Simulation summary

HSE06 on r2SCAN geometries predicts that an O atom (neighbours Ga at 1.83 Å (which has 4 O), In at 2.20 Å (5 O), In at 2.26 Å (7 O), In at 2.41 Å (5 O); 3.68 Å from the defect) at an O vacancy holding one H (charge 0; as H on metal; the missing O was bonded to 1 In, 1 Ga and 2 Zn; nearest metals Zn at 1.7 Å, In at 2.1 Å, Ga at 2.3 Å, Zn at 2.4 Å and In at 3.4 Å) in amorphous InGaZnO4 generated with a cooling rate of 270 K/ps (remark: not checked against measurements; a learned potential made the glass; it may ionize in a larger cell; this form is never the stable one in HSE06) has an isotropic ¹⁷O hyperfine coupling of -66.0 MHz, a principal ¹⁷O hyperfine value (smallest in size) of -56.2 MHz, a principal ¹⁷O hyperfine value (middle in size) of -56.3 MHz and a principal ¹⁷O hyperfine value (largest in size) of -85.5 MHz.
LAK on r2SCAN geometries predicts that an O atom (neighbours Ga at 1.84 Å (which has 4 O), Ga at 1.84 Å (3 O), In at 2.19 Å (6 O); 2.59 Å from the defect) at an O vacancy (charge +1; the missing O was bonded to 3 Ga; nearest metals Ga at 1.7 Å, Ga at 1.8 Å, Ga at 2.3 Å, Ga at 2.7 Å and Ga at 3.4 Å) in amorphous In-Ga oxide (In:Ga = 1:5) (remark: not checked against measurements; a learned potential made the glass; the structure isn't a minimum in HSE06; this form is never the stable one in HSE06) has an isotropic ¹⁷O hyperfine coupling of -51.8 MHz, a principal ¹⁷O hyperfine value (smallest in size) of -39.7 MHz, a principal ¹⁷O hyperfine value (middle in size) of -40.3 MHz and a principal ¹⁷O hyperfine value (largest in size) of -75.4 MHz.
r²SCAN predicts that an O atom (neighbours Ga at 1.84 Å (which has 3 O), Zn at 1.91 Å (4 O), Zn at 1.92 Å (4 O); 3.19 Å from the defect) at an O vacancy (charge +1; the missing O was bonded to 1 In and 2 Ga; nearest metals Ga at 1.7 Å, In at 2.7 Å, Ga at 2.9 Å, Ga at 3.0 Å and Zn at 3.1 Å) in amorphous oxide with a metal composition of In:Ga:Zn = 1:2:1 (remark: not checked against measurements; a learned potential made the glass; this form is never the stable one in HSE06) has an isotropic ¹⁷O hyperfine coupling of -45.4 MHz, a principal ¹⁷O hyperfine value (smallest in size) of -35.2 MHz, a principal ¹⁷O hyperfine value (middle in size) of -35.3 MHz and a principal ¹⁷O hyperfine value (largest in size) of -65.6 MHz.
LAK on r2SCAN geometries gives an O atom (neighbours Zn at 1.93 Å (which has 3 O), Zn at 1.97 Å (4 O), Zn at 1.98 Å (3 O), Zn at 2.07 Å (4 O); 6.03 Å from the defect) at an O vacancy holding one H (charge 0; as H on metal; the missing O was bonded to 1 In, 1 Ga and 2 Zn; nearest metals Zn at 1.9 Å, Ga at 2.0 Å, In at 2.1 Å, Zn at 2.3 Å and Zn at 3.4 Å) in amorphous oxide with a metal composition of In:Ga:Zn = 1:1:2 (remark: not checked against measurements; a learned potential made the glass; it may ionize in a larger cell; this form is never the stable one in HSE06) an isotropic ¹⁷O hyperfine coupling of -54.8 MHz, a principal ¹⁷O hyperfine value (smallest in size) of -47.0 MHz, a principal ¹⁷O hyperfine value (middle in size) of -47.2 MHz and a principal ¹⁷O hyperfine value (largest in size) of -70.1 MHz.
r²SCAN predicts that an O atom (neighbours Ga at 1.80 Å (which has 3 O), Ga at 1.88 Å (5 O), Zn at 2.05 Å (4 O); 1.83 Å from the defect) at an O vacancy (charge +1; the missing O was bonded to 1 In, 1 Ga and 1 Zn; nearest metals Zn at 2.1 Å, In at 2.4 Å, Ga at 2.4 Å, Ga at 2.6 Å and Zn at 3.2 Å) in amorphous oxide with a metal composition of In:Ga:Zn = 3:2:1 (remark: not checked against measurements; a learned potential made the glass; this form is never the stable one in HSE06) has an isotropic ¹⁷O hyperfine coupling of -39.3 MHz, a principal ¹⁷O hyperfine value (smallest in size) of -26.3 MHz, a principal ¹⁷O hyperfine value (middle in size) of -26.5 MHz and a principal ¹⁷O hyperfine value (largest in size) of -64.9 MHz.
LAK on r2SCAN geometries predicts that an O atom (neighbours Ga at 1.83 Å (which has 5 O), Ga at 1.83 Å (3 O), Zn at 1.90 Å (4 O); 2.94 Å from the defect) at an O vacancy (charge +1; the missing O was bonded to 3 Ga; nearest metals Ga at 1.7 Å, Ga at 1.8 Å, Ga at 1.9 Å, Zn at 3.5 Å and Zn at 3.5 Å) in amorphous oxide with a metal composition of In:Ga:Zn = 1:3:2 (remark: not checked against measurements; a learned potential made the glass; this form is never the stable one in HSE06) has an isotropic ¹⁷O hyperfine coupling of -52.1 MHz, a principal ¹⁷O hyperfine value (smallest in size) of -41.7 MHz, a principal ¹⁷O hyperfine value (middle in size) of -42.0 MHz and a principal ¹⁷O hyperfine value (largest in size) of -72.6 MHz.
LAK on r2SCAN geometries gives an O atom (neighbours Ga at 1.84 Å (which has 4 O), Ga at 1.87 Å (4 O), Ga at 2.22 Å (5 O); 2.76 Å from the defect) at an O vacancy holding one H (charge 0; as H on metal; the missing O was bonded to 3 Ga; nearest metals Ga at 1.8 Å, Ga at 2.0 Å, Ga at 2.1 Å, Ga at 3.2 Å and Ga at 3.4 Å) in Ga2O3 with an amorphous structure (remark: not checked against measurements; a learned potential made the glass; this form is never the stable one in HSE06) an isotropic ¹⁷O hyperfine coupling of -33.4 MHz, a principal ¹⁷O hyperfine value (smallest in size) of -27.5 MHz, a principal ¹⁷O hyperfine value (middle in size) of -27.7 MHz and a principal ¹⁷O hyperfine value (largest in size) of -44.9 MHz.
LAK on r2SCAN geometries gives an O atom (neighbours Zn at 1.87 Å (which has 2 O), Zn at 2.01 Å (4 O), Zn at 2.05 Å (4 O), Zn at 2.12 Å (4 O); 3.01 Å from the defect) at an O vacancy (charge +1; the missing O was bonded to 4 Zn; nearest metals Zn at 1.7 Å, Zn at 1.9 Å, Zn at 2.1 Å, Zn at 2.5 Å and Zn at 3.4 Å) in amorphous ternary oxide containing gallium and zinc in a mole ratio of 1 to 5 (remark: not checked against measurements; a learned potential made the glass; this form is never the stable one in HSE06) an isotropic ¹⁷O hyperfine coupling of -21.5 MHz, a principal ¹⁷O hyperfine value (smallest in size) of -11.8 MHz, a principal ¹⁷O hyperfine value (middle in size) of -12.2 MHz and a principal ¹⁷O hyperfine value (largest in size) of -40.3 MHz.
LAK on r2SCAN geometries gives an O atom (neighbours Ga at 1.83 Å (which has 4 O), Ga at 1.89 Å (3 O), Ga at 1.92 Å (5 O); 3.07 Å from the defect) at an O vacancy (charge +1; the missing O was bonded to 1 In and 3 Ga; nearest metals Ga at 1.8 Å, Ga at 1.8 Å, Ga at 2.3 Å, In at 2.8 Å and Ga at 3.1 Å) in amorphous In-Ga oxide (In:Ga = 1:2) (remark: not checked against measurements; a learned potential made the glass; this form is never the stable one in HSE06) an isotropic ¹⁷O hyperfine coupling of -47.4 MHz, a principal ¹⁷O hyperfine value (smallest in size) of -38.5 MHz, a principal ¹⁷O hyperfine value (middle in size) of -38.7 MHz and a principal ¹⁷O hyperfine value (largest in size) of -65.0 MHz.
r²SCAN gives an O atom (neighbours Zn at 1.90 Å (which has 4 O), Zn at 1.95 Å (4 O), In at 2.08 Å (4 O); 2.97 Å from the defect) at an O vacancy (charge +1; the missing O was bonded to 1 In and 2 Zn; nearest metals Zn at 1.9 Å, In at 2.0 Å, Zn at 2.9 Å, Zn at 3.3 Å and Zn at 3.4 Å) in amorphous ternary oxide containing indium and zinc in a mole ratio of 1 to 2 (remark: not checked against measurements; a learned potential made the glass; it may ionize in a larger cell; this form is never the stable one in HSE06) an isotropic ¹⁷O hyperfine coupling of -104 MHz, a principal ¹⁷O hyperfine value (smallest in size) of -89.0 MHz, a principal ¹⁷O hyperfine value (middle in size) of -89.0 MHz and a principal ¹⁷O hyperfine value (largest in size) of -134 MHz.
HSE06 on r2SCAN geometries gives an O atom (neighbours Ga at 1.89 Å (which has 4 O), Ga at 1.94 Å (4 O), Zn at 2.01 Å (4 O); 2.6 Å from the defect) at an O vacancy holding one H (charge 0; as H on metal; the missing O was bonded to 3 Ga; nearest metals Ga at 1.6 Å, Ga at 1.7 Å, Ga at 1.9 Å, Zn at 3.2 Å and Ga at 3.3 Å) in amorphous ternary oxide containing gallium and zinc in a mole ratio of 5 to 1 (remark: not checked against measurements; a learned potential made the glass; this form is never the stable one in HSE06) an isotropic ¹⁷O hyperfine coupling of -197 MHz, a principal ¹⁷O hyperfine value (smallest in size) of -179 MHz, a principal ¹⁷O hyperfine value (middle in size) of -180 MHz and a principal ¹⁷O hyperfine value (largest in size) of -231 MHz.
r²SCAN gives an O atom (neighbours Zn at 2.07 Å (which has 4 O), In at 2.10 Å (5 O), In at 2.11 Å (5 O), In at 2.40 Å (6 O); 3.09 Å from the defect) at an O vacancy (charge +1; the missing O was bonded to 3 In and 1 Zn; nearest metals In at 2.1 Å, Zn at 2.2 Å, In at 2.2 Å, In at 2.6 Å and Ga at 3.3 Å) in amorphous oxide with a metal composition of In:Ga:Zn = 2:1:1 (remark: not checked against measurements; a learned potential made the glass; it may ionize in a larger cell; this form is never the stable one in HSE06) an isotropic ¹⁷O hyperfine coupling of -54.1 MHz, a principal ¹⁷O hyperfine value (smallest in size) of -46.8 MHz, a principal ¹⁷O hyperfine value (middle in size) of -46.9 MHz and a principal ¹⁷O hyperfine value (largest in size) of -68.8 MHz.
r²SCAN gives an O atom (neighbours Zn at 2.04 Å (which has 4 O), In at 2.21 Å (5 O), In at 2.26 Å (5 O), In at 2.34 Å (6 O); 3.02 Å from the defect) at an O vacancy (charge +1; the missing O was bonded to 2 In and 3 Zn; nearest metals Zn at 1.9 Å, In at 2.2 Å, Zn at 2.4 Å, Zn at 2.6 Å and In at 2.6 Å) in amorphous ternary oxide containing indium and zinc in a mole ratio of 1 to 1 (remark: not checked against measurements; a learned potential made the glass; it may ionize in a larger cell; this form is never the stable one in HSE06) an isotropic ¹⁷O hyperfine coupling of -47.5 MHz, a principal ¹⁷O hyperfine value (smallest in size) of -39.1 MHz, a principal ¹⁷O hyperfine value (middle in size) of -39.3 MHz and a principal ¹⁷O hyperfine value (largest in size) of -64.0 MHz.
r²SCAN predicts that an O atom (neighbours Ga at 1.82 Å (which has 4 O), Ga at 1.93 Å (3 O), In at 2.18 Å (5 O); 3.2 Å from the defect) at an O vacancy (charge +1; the missing O was bonded to 1 In and 3 Ga; nearest metals Ga at 1.8 Å, Ga at 2.1 Å, Ga at 2.5 Å, In at 2.5 Å and Ga at 3.2 Å) in amorphous oxide with a metal composition of In:Ga:Zn = 1:4:1 (remark: not checked against measurements; a learned potential made the glass; this form is never the stable one in HSE06) has an isotropic ¹⁷O hyperfine coupling of -60.8 MHz, a principal ¹⁷O hyperfine value (smallest in size) of -47.7 MHz, a principal ¹⁷O hyperfine value (middle in size) of -48.3 MHz and a principal ¹⁷O hyperfine value (largest in size) of -86.3 MHz.